ordered WS<sub>0.5</sub>Se<sub>0.5</sub>Te [P3m1], substitutional As impurity at the S site, sublattice concentration 1/4 | r2SCAN+D3(BJ) | substitution energy E<sub>sub</sub>: 1.57 eV
PdRb<sub>2</sub>O<sub>2</sub> [Immm], substitutional S impurity at the O site, sublattice concentration 1/14 | SevenNet-0+D3(BJ) (machine-learned potential) | substitution energy E<sub>sub</sub>: 1.17 eV
Ti<sub>2</sub>Zr<sub>2</sub>C<sub>3</sub>N (11-20) [R-3m], t<sub>film</sub> = 4.7 Å | PBEsol | average DOS within approximately ±0.2 eV of the Fermi level: 0.428 states/eV per atom
VNiO<sub>4</sub> [Imma], substitutional Sn impurity at the vanadium site, sublattice concentration 1/6 | PBEsol (remark: doubtful: the moment doesn't fit the electron count, so bands are partly filled on this k-mesh) | average DOS within approximately ±0.4 eV of the Fermi level: 0.442 states/eV per atom | spin polarisation near the Fermi level: 9.13 % | net magnetic moment of the simulation cell (spin only): 1.341 μB | largest atomic spin magnetic moment: 0.332 μB
NiPt<sub>2</sub>Ti<sub>3</sub>Si<sub>3</sub> (11-20) [P3m1], t<sub>film</sub> = 4.1 Å | r2SCAN+rVV10 | E<sub>vac</sub> − E<sub>VBM</sub>: 4.18 eV
ZnAu [P2<sub>1</sub>3] | PBEsol | average DOS within approximately ±0.4 eV of the Fermi level: 0.242 states/eV per atom
LiOH [P4/nmm], neutral H vacancy, 24-atom cell, from the pure elements | r2SCAN+D4 | formation enthalpy: 3.03 eV
Sn<sub>3</sub>NbS<sub>8</sub>, substitutional Sb impurity at the Nb site in a sheet, sublattice concentration 1/4 | HSE06 | calculated maximum bandgap in the neighbourhood of the Fermi energy: 0.840 eV | calculated E<sub>LUMO</sub> − E<sub>HOMO</sub>: 0.497 eV
ZrHf<sub>2</sub>C<sub>3</sub> [P-3m1], neutral vacant Zr site, 36-atom cell, μ<sub>i</sub> = μ<sub>i</sub>(pure element) | HSE06 (remark: doubtful: it includes the strain energy of another functional's geometry) | formation enthalpy: 10.88 eV
TiNb4C4 [I4/m], B substituting for C, 1 in 16 | r2SCAN | unit-cell parameter a: 7.038 angstrom | lattice parameter c: 4.485 angstrom | ⟨d⟩ from the doped site to its 6 NNs: 2.241 angstrom | ΔV<sub>atom</sub>/V<sub>atom</sub>: 0.579 %
WP2 [C2/m] | r2SCAN | average DOS within approximately ±0.4 eV of the Fermi level: 0.298 states/eV per atom
ZrPd2Sb [P63/mmc], (10-10) surface, 7.7 Å film | r2SCAN | nearest-neighbor distance averaged over all atoms: 2.621 angstrom | vertical distance between the film's topmost and bottommost nuclei: 5.988 angstrom | smallest interatomic separation: 2.562 angstrom
Ti<sub>2</sub>Si<sub>3</sub> [Fmmm], substitutional vanadium impurity at the Ti site (11-fold site), sublattice concentration 1/12 | SevenNet-l3i5 (machine-learned potential) | substitution energy E<sub>sub</sub>: 0.97 eV
strontium hexafluorogermanate (SrGeF<sub>6</sub>) [Fm-3m], (110) face, t<sub>film</sub> = 14.9 Å | PBEsol | E<sub>surf</sub>: 0.53 J m⁻²
MoTi<sub>2</sub>HfN<sub>4</sub> [P-3m1], neutral vacant N site (next to 3 Mo and 3 Ti), 32-atom supercell | r2SCAN | average DOS within approximately ±0.4 eV of the Fermi level: 0.517 states/eV per atom
HfTi4C5 [C2/m], (110) surface, 8.8 Å film | HSE06 | electron work function: 3.97 eV
AgY<sub>2</sub>NaSe<sub>4</sub> [P2/m], substitutional Cd impurity at the Ag site, sublattice concentration 1/4 | LDA | calculated maximum bandgap in the neighbourhood of the Fermi energy: 1.106 eV | calculated E<sub>LUMO</sub> − E<sub>HOMO</sub>: 0.000 eV
Li2TlMnBr6 [P-1] | r2SCAN | magnetic moment: 0.40 μ_B/atom
scheelite lithium yttrium fluoride, substitutional Hf impurity at the Y site, sublattice concentration 1/4 | TASK | net magnetic moment of the simulation cell (spin only): 0.999 μB | largest atomic spin magnetic moment: 0.817 μB
ZrCu9Zn2 [C2/m], neutral Cu vacancy (site 2 of 3), 36-atom cell, from the pure elements | PET-OMAD-S (machine-learned potential) | formation enthalpy: 0.95 eV
Hf4InN3 [P63/mmc], neutral H interstitial, 48-atom cell, from the pure elements | PET-MAD-S 1.6 (machine-learned potential) | formation enthalpy: -0.07 eV
Hf3Ti3GeSi2 [P-62m], (10-10) surface, 18.1 Å film | r2SCAN | average DOS within approximately ±0.2 eV of the Fermi level: 0.713 states/eV per atom
VNbC [C2/m], neutral Nb-on-vanadium antisite defect, 36-atom supercell | HSE06 | average DOS within approximately ±0.4 eV of the Fermi level: 0.320 states/eV per atom
ordered Hf<sub>0.6</sub>Zr<sub>0.4</sub>S<sub>0.8</sub>Se<sub>1.2</sub>, substitutional Bi impurity at the Hf site (next to 6 Se) in a sheet, sublattice concentration 1/6 | r2SCAN (remark: doubtful: the moment doesn't fit the electron count, so bands are partly filled on this k-mesh) | net magnetic moment of the simulation cell (spin only): 0.667 μB | largest atomic spin magnetic moment: 0.108 μB